DFT results

formula & system & functional & remark & result \\
\hline
heavily doped AlSb (F-43m) with 1.56% substitution of Al by Zn ([Zn] = 2.7×10²⁰ cm⁻³) & neutral dopant repeated periodically, cell clamped at the dopant-free r2SCAN+rVV10 lattice, SO coupling ignored & TASK on r2SCAN geometries & not checked against measurements & dopant scattering potential for holes (rms matrix element times cell volume, between states 0.44 Å⁻¹ apart and 0.16 eV from the band edge) 57 eV Å³ \\
heavily doped GaSb (F-43m) with 1.56% substitution of Ga by Be ([Be] = 2.7×10²⁰ cm⁻³) & neutral dopant repeated periodically, cell clamped at the dopant-free r2SCAN+rVV10 lattice, SO coupling ignored & r²SCAN & not checked against measurements & dopant scattering potential for holes (rms matrix element times cell volume, between states 0.45 Å⁻¹ apart and 0.22 eV from the band edge) 25 eV Å³ \\
InSb (F-43m) with Mg on 6.25% of the In sites (9.0×10²⁰ cm⁻³) & periodic array of neutral dopants, at the undoped r2SCAN+rVV10 lattice, no spin-orbit coupling & TASK on r2SCAN geometries & not checked against measurements & dopant scattering potential for holes (rms matrix element times cell volume, between states 0.68 Å⁻¹ apart and 0.27 eV from the band edge) 28 eV Å³ \\
heavily doped InSb (F-43m) with 6.25% substitution of Sb by Ge ([Ge] = 9.0×10²⁰ cm⁻³) & neutral dopant repeated periodically, cell clamped at the dopant-free r2SCAN+rVV10 lattice, SO coupling ignored & LAK on r2SCAN geometries & not checked against measurements & dopant scattering potential for holes (rms matrix element times cell volume, between states 0.68 Å⁻¹ apart and 0.27 eV from the band edge) 57 eV Å³ \\
InAlP$_2$:C (space group P-4m2) with C substituting 1.56% of P, [C_P] = 3.4×10²⁰ cm⁻³ & ordered alloy, neutral dopants in a periodic supercell, undoped r2SCAN lattice parameters, without SOC & LAK on r2SCAN geometries & not checked against measurements & dopant scattering potential for holes (rms matrix element times cell volume, between states 0.48 Å⁻¹ apart and 0.17 eV from the band edge) 55 eV Å³ \\
heavily doped InSb (F-43m) with 3.12% substitution of In by Zn ([Zn] = 4.5×10²⁰ cm⁻³) & neutral dopant repeated periodically, cell clamped at the dopant-free r2SCAN+rVV10 lattice, SO coupling ignored & LAK on r2SCAN geometries & not checked against measurements & dopant scattering potential for holes (rms matrix element times cell volume, between states 0.48 Å⁻¹ apart and 0.25 eV from the band edge) 32 eV Å³ \\
heavily doped AlAs (F-43m) with 3.12% substitution of As by Ge ([Ge] = 6.8×10²⁰ cm⁻³) & neutral dopants on a regular lattice, r2SCAN cell of the dopant-free crystal, SOC off & r²SCAN & not checked against measurements & dopant scattering potential for holes (rms matrix element times cell volume, between states 0.55 Å⁻¹ apart and 0.17 eV from the band edge) 110 eV Å³ \\
Tl-doped 4H-SiC (P6₃mc, 1.3×10²¹ cm⁻³, 2.78% of C sites substituted) & periodically repeated neutral dopants, h site coordinated by 4 Si, r2SCAN lattice constants of the pristine host, site symmetry 3m, no SOC & LAK on r2SCAN geometries & not checked against measurements; another form is close in energy, and other methods may prefer it & dopant scattering potential for holes (rms matrix element times cell volume, between states 0.79 Å⁻¹ apart and 0.27 eV from the band edge) 81 eV Å³ \\
GaSb (F-43m) with Ge on 1.56% of the Sb sites (2.7×10²⁰ cm⁻³) & periodic array of neutral dopants, at the undoped r2SCAN+rVV10 lattice, no spin-orbit coupling & r²SCAN & not checked against measurements & dopant scattering potential for holes (rms matrix element times cell volume, between states 0.45 Å⁻¹ apart and 0.22 eV from the band edge) 35 eV Å³ \\
InAlP$_2$:Be (P-4m2, [Be] = 3.4×10²⁰ cm⁻³, 3.12% of Al sites) & ordered alloy, neutral dopants in a periodic supercell, undoped r2SCAN lattice parameters, without SOC & r²SCAN & not checked against measurements & dopant scattering potential for holes (rms matrix element times cell volume, between states 0.48 Å⁻¹ apart and 0.17 eV from the band edge) 99 eV Å³ \\
heavily doped GaP (F-43m) with 3.12% substitution of P by Si ([Si] = 7.7×10²⁰ cm⁻³) & neutral dopants on a regular lattice, r2SCAN cell of the dopant-free crystal, SOC off & LAK on r2SCAN geometries & not checked against measurements & dopant scattering potential for holes (rms matrix element times cell volume, between states 0.58 Å⁻¹ apart and 0.27 eV from the band edge) 100 eV Å³ \\
heavily doped InSb (F-43m) with 6.25% substitution of In by Cd ([Cd] = 9.0×10²⁰ cm⁻³) & neutral dopant repeated periodically, cell clamped at the dopant-free r2SCAN+rVV10 lattice, SO coupling ignored & TASK on r2SCAN geometries & not checked against measurements & dopant scattering potential for holes (rms matrix element times cell volume, between states 0.68 Å⁻¹ apart and 0.27 eV from the band edge) 79 eV Å³ \\